Relaxed structures from a DFT study of Ni at the Σ5 (001) twist grain boundary in fcc Cu

They can include metastable forms and reference structures, such as a clean host or a free molecule. Learned potentials proposed many of the starting structures, and made any amorphous part.

A periodic cell (Cu149Ni), relaxed in r2SCAN with the first 20 atoms held:
150
Lattice="5.6536 5.6536 0 -5.6536 5.6536 0 -2.8221 -0.5261 27.4167" pbc="T T T"
Cu 0.778 2.521 0.184
Cu -0.217 4.824 0.183
Cu -3.695 6.005 0.18
Cu 1.959 6.004 0.18
Cu -1.391 6.999 0.187
Cu 4.263 6.999 0.187
Cu 0.778 8.175 0.184
Cu -0.217 10.479 0.183
Cu -1.39 2.632 25.441
Cu -3.695 3.625 25.447
Cu -5.87 4.803 25.442
Cu -0.216 4.804 25.442
Cu -4.876 7.107 25.445
Cu 0.778 7.106 25.445
Cu -1.39 8.286 25.441
Cu -3.695 9.279 25.447
Cu -2.543 0.307 25.665
Cu -2.543 5.96 25.665
Cu -5.37 3.142 27.379
Cu 0.284 3.142 27.379
Cu -0.874 3.118 1.924
Cu -4.217 4.23 1.922
Cu 1.437 4.23 1.921
Cu -1.99 5.346 1.922
Cu 3.664 5.346 1.922
Cu -3.102 7.655 1.924
Cu 2.552 7.655 1.923
Cu -0.874 8.772 1.924
Cu 0.283 0.846 1.986
Cu 0.283 6.5 1.985
Cu -1.423 1.413 3.729
Cu 0.846 2.552 3.728
Cu -2.546 3.675 3.738
Cu 3.107 3.675 3.738
Cu -0.285 4.797 3.727
Cu -3.669 5.935 3.73
Cu 1.985 5.935 3.728
Cu -1.422 7.067 3.728
Cu 0.847 8.206 3.729
Cu -0.285 10.451 3.728
Cu 0.279 0.848 5.514
Cu -0.851 3.109 5.523
Cu -4.243 4.243 5.524
Cu 1.41 4.243 5.523
Cu -1.979 5.37 5.524
Cu 3.674 5.37 5.524
Cu 0.279 6.501 5.513
Cu -3.113 7.633 5.522
Cu 2.54 7.633 5.522
Cu -0.85 8.763 5.524
Cu -1.417 1.413 7.312
Cu 0.842 2.547 7.31
Cu -2.545 3.677 7.313
Cu -0.285 4.808 7.317
Cu -3.679 5.94 7.312
Cu 1.972 5.938 7.31
Cu -1.414 7.065 7.311
Cu 0.844 8.198 7.312
Cu -2.548 9.329 7.315
Cu -0.285 10.462 7.32
Cu -0.852 3.112 9.11
Cu -4.236 4.246 9.105
Cu 1.408 4.242 9.11
Cu -1.982 5.374 9.109
Cu 3.661 5.371 9.105
Cu -5.378 6.514 9.106
Cu 0.279 6.503 9.111
Cu -3.114 7.634 9.095
Cu 2.54 7.634 9.095
Cu -0.849 8.755 9.105
Cu -5.943 4.808 10.848
Ni -0.289 4.809 10.84
Cu -1.453 1.423 10.909
Cu 0.857 2.548 10.902
Cu -2.547 3.666 10.901
Cu -3.673 5.974 10.908
Cu 1.973 5.951 10.903
Cu -1.431 7.069 10.904
Cu 0.879 8.194 10.907
Cu -2.555 9.297 10.907
Cu -0.793 3.148 12.633
Cu -4.26 4.322 12.641
Cu 1.373 4.302 12.63
Cu -1.952 5.314 12.635
Cu 3.681 5.293 12.647
Cu -5.455 6.491 12.645
Cu 0.219 6.47 12.633
Cu -0.772 8.78 12.644
Cu -3.114 1.986 12.862
Cu -3.113 7.64 12.863
Cu -5.939 4.821 14.58
Cu -0.286 4.821 14.58
Cu -1.434 2.494 14.798
Cu -3.609 3.67 14.8
Cu 2.048 3.68 14.794
Cu -2.615 5.972 14.796
Cu 3.042 5.981 14.802
Cu -4.784 7.155 14.798
Cu 0.861 7.157 14.792
Cu -1.443 8.15 14.804
Cu -0.838 0.844 16.535
Cu 0.273 3.154 16.531
Cu -1.956 4.267 16.532
Cu -4.267 5.379 16.534
Cu 1.386 5.383 16.53
Cu -0.841 6.496 16.531
Cu 0.27 8.806 16.535
Cu -1.956 9.925 16.536
Cu -3.113 1.998 16.595
Cu -3.113 7.652 16.595
Cu -1.406 2.565 18.332
Cu -3.677 3.7 18.333
Cu 1.976 3.702 18.332
Cu -5.937 4.825 18.345
Cu -0.283 4.824 18.342
Cu -2.545 5.947 18.331
Cu 3.108 5.949 18.332
Cu -4.815 7.087 18.333
Cu 0.837 7.086 18.333
Cu -1.407 8.218 18.333
Cu -0.851 0.869 20.122
Cu -3.112 1.998 20.111
Cu -5.371 3.129 20.131
Cu 0.283 3.129 20.131
Cu -1.978 4.258 20.12
Cu -4.241 5.391 20.121
Cu 1.412 5.391 20.121
Cu -0.851 6.522 20.121
Cu -3.112 7.652 20.111
Cu -1.979 9.912 20.12
Cu -2.546 0.303 21.9
Cu -1.422 2.563 21.909
Cu -3.667 3.694 21.909
Cu -5.937 4.832 21.91
Cu -0.283 4.833 21.911
Cu -2.546 5.956 21.899
Cu -4.805 7.08 21.909
Cu 0.849 7.08 21.909
Cu -1.422 8.216 21.909
Cu -3.667 9.348 21.909
Cu -5.37 3.129 23.647
Cu 0.284 3.129 23.647
Cu -3.101 1.974 23.709
Cu -1.99 4.285 23.709
Cu -4.215 5.4 23.71
Cu 1.439 5.4 23.71
Cu -6.526 6.512 23.708
Cu -0.873 6.512 23.708
Cu -3.101 7.628 23.709
Cu -1.989 9.938 23.709

A periodic cell (Cu149Ni), relaxed in r2SCAN with the first 20 atoms held:
150
Lattice="5.6536 5.6536 0 -5.6536 5.6536 0 -2.8221 -0.5261 27.4167" pbc="T T T"
Cu 0.778 2.521 0.184
Cu -0.217 4.824 0.183
Cu -3.695 6.005 0.18
Cu 1.959 6.004 0.18
Cu -1.391 6.999 0.187
Cu 4.263 6.999 0.187
Cu 0.778 8.175 0.184
Cu -0.217 10.479 0.183
Cu -1.39 2.632 25.441
Cu -3.695 3.625 25.447
Cu -5.87 4.803 25.442
Cu -0.216 4.804 25.442
Cu -4.876 7.107 25.445
Cu 0.778 7.106 25.445
Cu -1.39 8.286 25.441
Cu -3.695 9.279 25.447
Cu -2.543 0.307 25.665
Cu -2.543 5.96 25.665
Cu -5.37 3.142 27.379
Cu 0.284 3.142 27.379
Cu -0.874 3.118 1.924
Cu -4.217 4.229 1.921
Cu 1.437 4.23 1.922
Cu -1.99 5.346 1.922
Cu 3.664 5.346 1.922
Cu -3.102 7.655 1.924
Cu 2.552 7.655 1.924
Cu -0.874 8.772 1.924
Cu 0.283 0.847 1.985
Cu 0.283 6.5 1.985
Cu -1.422 1.413 3.729
Cu 0.846 2.552 3.728
Cu -2.546 3.675 3.738
Cu 3.107 3.675 3.738
Cu -0.285 4.797 3.728
Cu -3.669 5.935 3.729
Cu 1.985 5.935 3.729
Cu -1.422 7.067 3.728
Cu 0.846 8.206 3.729
Cu -0.285 10.451 3.728
Cu 0.279 0.847 5.514
Cu -0.85 3.109 5.524
Cu -4.243 4.243 5.524
Cu 1.41 4.243 5.524
Cu -1.979 5.37 5.524
Cu 3.675 5.37 5.524
Cu 0.279 6.501 5.514
Cu -3.113 7.633 5.522
Cu 2.541 7.633 5.522
Cu -0.85 8.763 5.524
Cu -1.415 1.412 7.311
Cu 0.844 2.546 7.311
Cu -2.546 3.676 7.313
Cu -0.285 4.808 7.322
Cu -3.68 5.939 7.311
Cu 1.973 5.938 7.311
Cu -1.416 7.065 7.311
Cu 0.844 8.199 7.311
Cu -2.546 9.329 7.313
Cu -0.285 10.461 7.321
Cu -0.852 3.104 9.107
Cu -4.238 4.242 9.107
Cu 1.417 4.241 9.107
Cu -1.991 5.374 9.107
Cu 3.664 5.373 9.106
Cu -5.374 6.512 9.108
Cu 0.279 6.51 9.107
Cu -3.113 7.634 9.098
Cu 2.54 7.634 9.095
Cu -0.852 8.755 9.107
Cu -5.942 4.808 10.85
Cu -1.442 1.427 10.912
Cu 0.87 2.538 10.914
Cu -2.559 3.653 10.91
Cu -0.289 4.808 10.85
Cu -3.671 5.964 10.915
Cu 1.985 5.963 10.911
Cu -1.443 7.078 10.916
Cu 0.868 8.189 10.91
Cu -2.556 9.306 10.914
Cu -0.783 3.137 12.649
Cu -4.272 4.31 12.646
Cu 0.21 6.479 12.65
Cu 1.391 4.314 12.652
Cu -1.97 5.301 12.658
Cu 3.693 5.305 12.651
Cu -5.446 6.488 12.656
Cu -0.78 8.783 12.655
Cu -3.114 1.986 12.871
Cu -3.113 7.64 12.871
Cu -5.94 4.821 14.588
Cu -0.286 4.821 14.588
Cu -1.432 2.486 14.809
Cu -3.599 3.682 14.806
Cu 2.036 3.662 14.817
Cu -2.605 5.989 14.818
Cu 3.031 5.97 14.807
Cu -4.776 7.147 14.814
Cu 0.857 7.164 14.803
Cu -1.453 8.157 14.82
Cu -0.843 0.833 16.539
Cu 0.282 3.142 16.543
Cu -1.947 4.266 16.54
Cu -4.257 5.392 16.542
Cu 1.376 5.384 16.537
Cu -0.851 6.507 16.543
Cu 0.274 8.817 16.538
Cu -1.968 9.911 16.544
Cu -3.113 1.998 16.597
Ni -3.114 7.652 16.603
Cu -1.405 2.561 18.334
Cu -3.675 3.703 18.335
Cu 1.976 3.693 18.33
Cu -5.937 4.824 18.345
Cu -0.284 4.824 18.345
Cu 3.104 5.946 18.333
Cu -2.546 5.957 18.328
Cu -4.808 7.088 18.331
Cu 0.836 7.09 18.335
Cu -1.415 8.217 18.33
Cu -0.85 0.868 20.12
Cu -3.112 1.998 20.112
Cu -5.372 3.129 20.129
Cu 0.284 3.128 20.131
Cu -1.979 4.26 20.119
Cu -4.24 5.392 20.121
Cu 1.412 5.389 20.12
Cu -0.852 6.524 20.122
Cu -3.112 7.652 20.115
Cu -1.98 9.911 20.121
Cu -2.546 0.303 21.899
Cu -1.422 2.563 21.909
Cu -3.667 3.694 21.908
Cu -5.937 4.832 21.91
Cu -0.284 4.833 21.91
Cu -2.546 5.956 21.9
Cu -4.805 7.079 21.91
Cu 0.848 7.08 21.908
Cu -1.422 8.217 21.91
Cu -3.667 9.348 21.909
Cu -5.37 3.129 23.647
Cu 0.283 3.129 23.647
Cu -3.101 1.974 23.709
Cu -1.989 4.284 23.708
Cu -4.215 5.4 23.711
Cu 1.438 5.4 23.71
Cu -6.526 6.512 23.707
Cu -0.873 6.512 23.708
Cu -3.101 7.628 23.71
Cu -1.989 9.938 23.709

A periodic cell (Cu149Ni), relaxed in r2SCAN with the first 20 atoms held:
150
Lattice="5.6536 5.6536 0 -5.6536 5.6536 0 -2.8221 -0.5261 27.4167" pbc="T T T"
Cu 0.778 2.521 0.184
Cu -0.217 4.824 0.183
Cu -3.695 6.005 0.18
Cu 1.959 6.004 0.18
Cu -1.391 6.999 0.187
Cu 4.263 6.999 0.187
Cu 0.778 8.175 0.184
Cu -0.217 10.479 0.183
Cu -1.39 2.632 25.441
Cu -3.695 3.625 25.447
Cu -5.87 4.803 25.442
Cu -0.216 4.804 25.442
Cu -4.876 7.107 25.445
Cu 0.778 7.106 25.445
Cu -1.39 8.286 25.441
Cu -3.695 9.279 25.447
Cu -2.543 0.307 25.665
Cu -2.543 5.96 25.665
Cu -5.37 3.142 27.379
Cu 0.284 3.142 27.379
Cu -0.875 3.118 1.924
Cu -4.217 4.23 1.921
Cu 1.436 4.23 1.921
Cu -1.99 5.346 1.922
Cu 3.663 5.346 1.922
Cu -3.102 7.655 1.924
Cu 2.551 7.655 1.924
Cu -0.875 8.772 1.923
Cu 0.283 0.847 1.986
Cu 0.283 6.5 1.985
Cu -1.423 1.413 3.728
Cu 0.846 2.553 3.73
Cu -2.547 3.675 3.739
Cu 3.107 3.676 3.738
Cu -0.286 4.797 3.728
Cu -3.67 5.935 3.729
Cu 1.984 5.935 3.73
Cu -1.423 7.067 3.728
Cu 0.846 8.206 3.728
Cu -0.286 10.451 3.729
Cu 0.278 0.848 5.515
Cu -0.851 3.109 5.525
Cu -4.244 4.243 5.525
Cu 1.41 4.243 5.525
Cu -1.981 5.37 5.524
Cu 3.673 5.37 5.525
Cu 0.278 6.501 5.514
Cu -3.114 7.634 5.521
Cu 2.539 7.633 5.522
Cu -0.851 8.764 5.524
Cu -1.417 1.412 7.311
Cu 0.845 2.546 7.313
Cu -2.547 3.678 7.315
Cu -0.287 4.809 7.321
Cu -3.68 5.941 7.311
Cu 1.97 5.939 7.313
Cu -1.418 7.066 7.308
Cu 0.841 8.199 7.311
Cu -2.546 9.328 7.314
Cu -0.286 10.46 7.323
Cu -0.855 3.106 9.105
Cu -4.238 4.243 9.105
Cu 1.415 4.243 9.106
Cu -1.991 5.381 9.111
Cu 3.663 5.372 9.105
Cu -5.374 6.513 9.106
Cu 0.269 6.513 9.112
Cu -3.107 7.633 9.102
Cu 2.537 7.633 9.094
Cu -0.855 8.749 9.113
Cu -5.94 4.811 10.844
Cu -0.295 4.819 10.845
Cu -1.445 1.426 10.908
Cu 0.863 2.542 10.906
Cu -2.565 3.652 10.906
Cu -3.662 5.973 10.907
Cu 1.985 5.96 10.907
Ni -1.439 7.077 10.9
Cu 0.859 8.184 10.904
Cu -2.555 9.294 10.906
Cu -0.792 3.143 12.64
Cu -4.272 4.31 12.637
Cu 1.383 4.312 12.639
Cu -1.968 5.322 12.632
Cu 3.69 5.298 12.644
Cu -5.444 6.488 12.643
Cu 0.2 6.487 12.637
Cu -0.791 8.776 12.629
Cu -3.115 1.983 12.864
Cu -3.1 7.637 12.851
Cu -5.937 4.819 14.573
Cu -0.286 4.822 14.577
Cu -1.436 2.496 14.802
Cu -3.605 3.674 14.797
Cu 2.047 3.674 14.797
Cu -2.61 5.976 14.798
Cu 3.043 5.976 14.799
Cu -4.783 7.156 14.796
Cu 0.868 7.151 14.795
Cu -1.436 8.15 14.8
Cu -0.837 0.843 16.532
Cu 0.273 3.153 16.534
Cu -1.954 4.269 16.534
Cu -4.266 5.381 16.53
Cu 1.387 5.38 16.533
Cu -0.838 6.497 16.534
Cu 0.274 8.806 16.53
Cu -1.954 9.923 16.532
Cu -3.111 1.997 16.595
Cu -3.11 7.651 16.594
Cu -1.405 2.564 18.332
Cu -3.676 3.701 18.331
Cu 1.978 3.7 18.332
Cu -5.935 4.824 18.341
Cu -0.282 4.825 18.343
Cu -2.544 5.948 18.331
Cu 3.11 5.947 18.33
Cu -4.814 7.086 18.332
Cu 0.839 7.087 18.333
Cu -1.405 8.219 18.332
Cu -0.849 0.869 20.12
Cu -3.111 1.998 20.111
Cu -5.369 3.129 20.13
Cu 0.284 3.129 20.131
Cu -1.977 4.258 20.12
Cu -4.24 5.39 20.12
Cu 1.414 5.39 20.121
Cu -0.85 6.523 20.121
Cu -3.111 7.651 20.111
Cu -1.977 9.912 20.12
Cu -2.545 0.303 21.899
Cu -1.421 2.562 21.909
Cu -3.666 3.694 21.909
Cu -5.936 4.833 21.91
Cu -0.283 4.833 21.91
Cu -2.545 5.956 21.899
Cu -4.804 7.079 21.908
Cu 0.849 7.08 21.909
Cu -1.422 8.216 21.909
Cu -3.666 9.347 21.909
Cu -5.369 3.129 23.647
Cu 0.284 3.129 23.647
Cu -3.1 1.974 23.709
Cu -1.989 4.284 23.708
Cu -4.215 5.4 23.71
Cu 1.439 5.4 23.71
Cu -6.526 6.512 23.708
Cu -0.873 6.512 23.708
Cu -3.1 7.628 23.709
Cu -1.989 9.938 23.709

A periodic cell (Cu149Ni), relaxed in r2SCAN with the first 20 atoms held:
150
Lattice="5.6536 5.6536 0 -5.6536 5.6536 0 -2.8221 -0.5261 27.4167" pbc="T T T"
Cu 0.778 2.521 0.184
Cu -0.217 4.824 0.183
Cu -3.695 6.005 0.18
Cu 1.959 6.004 0.18
Cu -1.391 6.999 0.187
Cu 4.263 6.999 0.187
Cu 0.778 8.175 0.184
Cu -0.217 10.479 0.183
Cu -1.39 2.632 25.441
Cu -3.695 3.625 25.447
Cu -5.87 4.803 25.442
Cu -0.216 4.804 25.442
Cu -4.876 7.107 25.445
Cu 0.778 7.106 25.445
Cu -1.39 8.286 25.441
Cu -3.695 9.279 25.447
Cu -2.543 0.307 25.665
Cu -2.543 5.96 25.665
Cu -5.37 3.142 27.379
Cu 0.284 3.142 27.379
Cu -0.874 3.118 1.924
Cu -4.217 4.229 1.922
Cu 1.437 4.229 1.921
Cu -1.99 5.345 1.923
Cu 3.664 5.346 1.922
Cu -3.102 7.655 1.924
Cu 2.552 7.655 1.924
Cu -0.874 8.772 1.924
Cu 0.283 0.847 1.985
Cu 0.283 6.5 1.985
Cu -1.422 1.412 3.73
Cu 0.846 2.552 3.728
Cu -2.546 3.674 3.738
Cu 3.107 3.674 3.738
Cu -0.285 4.797 3.729
Cu -3.669 5.934 3.73
Cu 1.984 5.935 3.729
Cu -1.422 7.066 3.728
Cu 0.846 8.205 3.729
Cu -0.285 10.451 3.727
Cu 0.279 0.847 5.515
Cu -0.85 3.109 5.525
Cu -4.244 4.242 5.525
Cu 1.41 4.242 5.524
Cu -1.98 5.369 5.525
Cu 3.674 5.369 5.524
Cu 0.279 6.5 5.515
Cu -3.114 7.632 5.521
Cu 2.541 7.632 5.523
Cu -0.85 8.762 5.524
Cu -1.416 1.409 7.313
Cu 0.845 2.546 7.312
Cu -2.547 3.675 7.313
Cu -0.283 4.806 7.323
Cu -3.681 5.94 7.313
Cu 1.974 5.937 7.311
Cu -1.418 7.066 7.311
Cu 0.842 8.199 7.313
Cu -2.547 9.328 7.311
Cu -0.286 10.459 7.321
Cu -0.85 3.103 9.105
Cu -4.24 4.24 9.105
Cu 1.424 4.24 9.113
Cu -1.992 5.374 9.105
Cu 3.662 5.363 9.11
Cu -5.375 6.51 9.107
Cu 0.278 6.511 9.106
Cu -3.112 7.641 9.103
Cu 2.541 7.631 9.094
Cu -0.859 8.756 9.111
Cu -5.954 4.801 10.845
Cu -0.291 4.811 10.845
Cu -1.439 1.428 10.908
Cu 0.882 2.541 10.906
Cu -2.558 3.652 10.906
Cu -3.675 5.958 10.908
Cu 1.99 5.954 10.904
Cu -1.452 7.088 10.909
Cu 0.87 8.184 10.907
Ni -2.555 9.311 10.899
Cu -0.777 3.136 12.641
Cu -4.276 4.303 12.638
Cu 1.398 4.305 12.627
Cu -1.97 5.304 12.645
Cu 3.685 5.295 12.639
Cu -5.445 6.481 12.643
Cu 0.21 6.48 12.642
Cu -0.801 8.785 12.63
Cu -3.11 1.984 12.864
Cu -3.112 7.654 12.851
Cu -5.94 4.819 14.578
Cu -0.284 4.822 14.573
Cu -1.438 2.496 14.8
Cu -3.607 3.677 14.798
Cu 2.045 3.676 14.796
Cu -2.614 5.981 14.8
Cu 3.045 5.978 14.799
Cu -4.788 7.154 14.796
Cu 0.867 7.157 14.795
Cu -1.438 8.152 14.8
Cu -0.839 0.843 16.535
Cu 0.272 3.154 16.53
Cu -1.956 4.271 16.533
Cu -4.267 5.382 16.534
Cu 1.387 5.382 16.529
Cu -0.839 6.498 16.531
Cu 0.271 8.808 16.533
Cu -1.957 9.924 16.535
Cu -3.112 1.999 16.594
Cu -3.113 7.654 16.594
Cu -1.406 2.566 18.331
Cu -3.677 3.702 18.333
Cu 1.975 3.702 18.333
Cu -5.937 4.825 18.344
Cu -0.283 4.825 18.34
Cu -2.545 5.95 18.331
Cu 3.108 5.949 18.331
Cu -4.815 7.088 18.333
Cu 0.838 7.088 18.331
Cu -1.406 8.219 18.333
Cu -0.85 0.87 20.121
Cu -3.112 1.999 20.111
Cu -5.37 3.129 20.13
Cu 0.283 3.13 20.13
Cu -1.978 4.259 20.119
Cu -4.241 5.392 20.121
Cu 1.412 5.391 20.12
Cu -0.85 6.523 20.121
Cu -3.112 7.653 20.111
Cu -1.979 9.912 20.12
Cu -2.546 0.303 21.899
Cu -1.423 2.564 21.909
Cu -3.666 3.695 21.908
Cu -5.937 4.833 21.91
Cu -0.283 4.833 21.91
Cu -2.546 5.957 21.899
Cu -4.805 7.08 21.909
Cu 0.849 7.08 21.909
Cu -1.422 8.217 21.909
Cu -3.667 9.348 21.908
Cu -5.37 3.129 23.647
Cu 0.284 3.129 23.647
Cu -3.101 1.974 23.709
Cu -1.989 4.285 23.709
Cu -4.215 5.4 23.71
Cu 1.439 5.4 23.71
Cu -6.527 6.512 23.708
Cu -0.873 6.512 23.707
Cu -3.101 7.628 23.709
Cu -1.99 9.938 23.708

A periodic cell (Cu149Ni), relaxed in r2SCAN with the first 20 atoms held:
150
Lattice="5.6536 5.6536 0 -5.6536 5.6536 0 -2.8221 -0.5261 27.4167" pbc="T T T"
Cu 0.778 2.521 0.184
Cu -0.217 4.824 0.183
Cu -3.695 6.005 0.18
Cu 1.959 6.004 0.18
Cu -1.391 6.999 0.187
Cu 4.263 6.999 0.187
Cu 0.778 8.175 0.184
Cu -0.217 10.479 0.183
Cu -1.39 2.632 25.441
Cu -3.695 3.625 25.447
Cu -5.87 4.803 25.442
Cu -0.216 4.804 25.442
Cu -4.876 7.107 25.445
Cu 0.778 7.106 25.445
Cu -1.39 8.286 25.441
Cu -3.695 9.279 25.447
Cu -2.543 0.307 25.665
Cu -2.543 5.96 25.665
Cu -5.37 3.142 27.379
Cu 0.284 3.142 27.379
Cu -0.874 3.118 1.924
Cu -4.217 4.229 1.921
Cu 1.437 4.23 1.922
Cu -1.99 5.346 1.922
Cu 3.664 5.346 1.923
Cu -3.102 7.655 1.924
Cu 2.552 7.655 1.924
Cu -0.874 8.772 1.923
Cu 0.283 0.847 1.985
Cu 0.283 6.5 1.985
Cu -1.422 1.414 3.73
Cu 0.846 2.553 3.728
Cu -2.546 3.675 3.738
Cu 3.108 3.675 3.739
Cu -0.285 4.798 3.729
Cu -3.669 5.935 3.728
Cu 1.984 5.935 3.729
Cu -1.422 7.067 3.728
Cu 0.846 8.206 3.729
Cu -0.286 10.451 3.728
Cu 0.279 0.848 5.513
Cu -0.85 3.11 5.525
Cu -4.244 4.243 5.524
Cu 1.41 4.243 5.525
Cu -1.979 5.37 5.524
Cu 3.674 5.37 5.525
Cu 0.279 6.502 5.514
Cu -3.113 7.633 5.521
Cu 2.54 7.633 5.522
Cu -0.85 8.763 5.525
Cu -1.414 1.412 7.312
Cu 0.845 2.545 7.311
Cu -2.547 3.677 7.313
Cu -0.287 4.809 7.323
Cu -3.68 5.94 7.308
Cu 1.973 5.939 7.311
Cu -1.418 7.065 7.311
Cu 0.844 8.201 7.313
Cu -2.546 9.328 7.315
Cu -0.284 10.463 7.32
Cu -0.851 3.103 9.105
Cu 1.417 4.241 9.105
Cu -4.236 4.251 9.111
Cu -1.998 5.375 9.113
Cu 3.665 5.375 9.105
Cu -5.367 6.511 9.111
Cu 0.277 6.511 9.106
Cu -3.115 7.626 9.102
Cu 2.538 7.636 9.094
Cu -0.852 8.757 9.106
Cu -5.932 4.814 10.844
Cu -0.287 4.805 10.844
Cu -1.445 1.432 10.908
Cu 0.877 2.528 10.906
Cu -2.565 3.662 10.903
Ni -3.674 5.958 10.899
Cu 1.984 5.964 10.907
Cu -1.457 7.074 10.908
Cu 0.864 8.188 10.906
Cu -2.553 9.311 10.906
Cu -0.784 3.137 12.64
Cu -4.265 4.319 12.633
Cu 1.39 4.31 12.639
Cu -1.979 5.309 12.633
Cu 3.696 5.311 12.643
Cu -5.427 6.485 12.63
Cu 0.203 6.481 12.642
Cu -0.783 8.789 12.641
Cu -3.116 7.625 12.85
Cu -3.116 1.987 12.863
Cu -5.939 4.822 14.578
Cu -0.287 4.819 14.573
Cu -1.439 2.494 14.801
Cu -3.611 3.674 14.797
Cu 2.048 3.671 14.798
Cu -2.611 5.976 14.799
Cu 3.041 5.975 14.799
Cu -4.788 7.153 14.794
Cu 0.865 7.155 14.794
Cu -1.439 8.15 14.801
Cu -0.839 0.842 16.533
Cu 0.272 3.152 16.531
Cu -1.957 4.268 16.532
Cu -4.266 5.38 16.532
Cu 1.386 5.38 16.53
Cu -0.839 6.496 16.531
Cu 0.271 8.807 16.534
Cu -1.956 9.922 16.536
Cu -3.113 1.997 16.594
Cu -3.113 7.65 16.594
Cu -1.407 2.564 18.331
Cu -3.677 3.7 18.333
Cu 1.976 3.7 18.332
Cu -5.936 4.824 18.344
Cu -0.283 4.824 18.34
Cu -2.545 5.947 18.331
Cu 3.108 5.948 18.331
Cu -4.816 7.086 18.333
Cu 0.838 7.086 18.332
Cu -1.407 8.217 18.332
Cu -0.851 0.869 20.121
Cu -3.112 1.998 20.111
Cu -5.371 3.128 20.131
Cu 0.283 3.129 20.13
Cu -1.978 4.257 20.12
Cu -4.241 5.39 20.121
Cu 1.412 5.39 20.119
Cu -0.85 6.522 20.121
Cu -3.112 7.651 20.111
Cu -1.978 9.911 20.12
Cu -2.546 0.302 21.899
Cu -1.423 2.562 21.909
Cu -3.667 3.694 21.908
Cu -5.937 4.832 21.91
Cu -0.283 4.832 21.91
Cu -2.546 5.956 21.899
Cu -4.805 7.079 21.909
Cu 0.849 7.079 21.909
Cu -1.422 8.216 21.909
Cu -3.667 9.348 21.908
Cu -5.369 3.129 23.646
Cu 0.284 3.129 23.647
Cu -3.101 1.974 23.709
Cu -1.989 4.284 23.708
Cu -4.215 5.4 23.71
Cu 1.439 5.4 23.71
Cu -6.527 6.512 23.708
Cu -0.873 6.512 23.708
Cu -3.101 7.628 23.709
Cu -1.989 9.938 23.708
